PBEsol+DMFT gives NiCoFeMn [I-4m2] a highest long-lived on-site d-electron moment in the paramagnetic (PM) phase of 1.957 μB, a maximum equal-time d-shell moment of 2.704 μB and a m*/m_band of 3.171.

HSE06 predicts that a neutral Ba vacancy in BaSr2Ca3 [P4/mmm] (24-atom cell) has a density of states within about 0.4 eV of the Fermi energy of 1.179 states/eV per atom.

HSE06 predicts that Ti6Bi2N [P-3m1] has a density of states within about 0.4 eV of the Fermi energy of 0.657 states/eV per atom.

r2SCAN-L predicts that the point defect As_{Co} in C15 Co2Nb [Fd-3m] (1 out of 16) has a density of states within about 0.4 eV of the Fermi energy of 1.426 states/eV per atom.

SOGGA predicts that the point defect C_{N} (site 3 of 5) in Ga5InN5Sb [P3m1] (1 out of 15) (remark: doubtful: it includes the strain energy of another functional's geometry) has a substitution energy E_sub of 2.93 eV.

PBEsol gives a thin (110)-oriented layer of ZnCoFe (approximately 10 Å thick, with Rh on the outermost Co sites) a net spin moment of 1.19 μ_B/atom.

HSE12 predicts that the (110) Mo9W surface [P4/mmm] (8.9 Å thick) has a calculated band gap of 0.00 eV.

LDA gives V12GeAs3 [Fm-3] (remark: doubtful: it includes the strain energy of another functional's geometry) a ΔEf of -0.48 eV atom⁻¹.

LDA gives the point defect O_{i}^{0} in ZnCdTe2 [P-4m2] (32-atom supercell, referenced to the pure elements) (remark: doubtful: it includes the strain energy of another functional's geometry) a defect formation enthalpy ΔHf of -1.06 eV.

r2SCAN predicts that the point defect Mg_{Al} in purple plague (Al2Au) [Fm-3m] (x_Mg = 3.12%) (remark: doubtful) has a density of states within about 0.4 eV of the Fermi energy of 0.330 states/eV per atom.

OFR2 gives the point defect V_{Ni}^{0} in Ni2TiSi6 [P-3m1] (supercell of 36 atoms) a density of states within about 0.4 eV of the Fermi energy of 0.386 states/eV per atom.

PBEsol+D3(BJ) gives Ge4P7N [R3] a density of states within about 0.4 eV of the Fermi energy of 0.264 states/eV per atom.